Computed values

TiWCSi (R3m, No. 160) was studied in PBEsol, where its cell volume per atom equals 13 Å³ per atom.
Within HSE06, Li14Mn2O9 (P-3) (+1% biaxial strain in the (0001) plane) is found to have a maximum local spin moment of 4.079 μB, a strain energy of 0.831 meV atom⁻¹ and a direction-averaged in-plane stress σ$_{ip}$ (positive for tension) of 1.416 GPa.
Within r2SCAN, CaNiSi2 (R-3m) is found to have a cell volume per atom of 17 Å³ per atom.
Within rVV10, C$_4$H$_4$TlI$_3$N$_2$ (P$\bar{1}$, No. 2) (-1.5% uniaxial strain along [010]) is found to have a calculated E$_g$^dir of 1.433 eV.